Calculated properties

rev-vdW-DF2 predicts that the band of the O-H stretch of OH bonded to Si (one mode per cell) at the reacting site after the step Hf-O-H* + ZrCl4 → Hf-O-ZrCl3* + HCl (earlier: HfCl4 binds at O-H and loses Cl as HCl, then H2O replaces the grafted group's Cl with OH, releasing HCl (three times)) on (101) surface of α-cristobalite SiO2 with 4.9 Q³ silanols/nm² (1.6 nm² cell) (remark: the product may have lower forms) has a mean length of the stretching bonds of 0.974 Å.